Computed values

Ti2AlC (P6_3/mmc), vacancy-assisted Sb migration, substituting for Al, as a complex with a vacant Al site | optB86b-vdW on r2SCAN geometries (remark: the same calculation in r2SCAN missed its lab check; diffusion in real samples may be far faster) | E_a for diffusion, equilibrium c_v, vs. bulk Al 3.63 eV
the reaction Ni(dmap)2* → Ni(CH3N(CH3)CH2C(CH3)O)(dmap)* + H* on Ni/Si-terminated NiSi(111) precovered with 5.2 Cl per nm², 1.54 nm² cell, dmap: 1-dimethylamino-2-propoxide | optB88-vdW//rev-vdW-DF2 (remark: the same calculation in rev-vdW-DF2 missed its lab check on clean surfaces' barriers; the layer rearranges into a higher form than its reference, and a lower one may exist; the search may have missed a lower arrangement of the layer; it binds differently on the clean surface) | coverage-induced shift of the transition-state energy from its clean-surface value, both relative to the gas phase 1.50 eV
RuF5 adsorbed on Ru(0001) precovered with 7.9 NH per nm², 1.02 nm² cell | rev-vdW-DF2 (remark: this method missed its lab check on clean surfaces; the layer rearranges into a higher form than its reference, and a lower one may exist) | adsorption energy, with more negative values meaning stronger binding -4.20 eV | change in E_ads with respect to the pristine surface (positive = less strongly bound) 0.23 eV
reaction Ta(N(CH3)2)5(NH2)* + H* → Ta(N(CH3)2)4(NH2)* + HN(CH3)2* on N-terminated ε-TaN(10-11) | harmonic transition-state theory on RPBE//rev-vdW-DF2 (remark: only an estimate, as no saddle converged) | log10 of the forward reaction rate per site in s⁻¹ at unit coverages and 200 °C 13.0 | log10 of the forward reaction rate per site in s⁻¹ at unit coverages and 300 °C 13.1 | log10 of the forward reaction rate per site in s⁻¹ at unit coverages and 400 °C 13.1 | log10 of the reverse rate constant in s⁻¹ at 300 °C, per site at unit coverages -6.7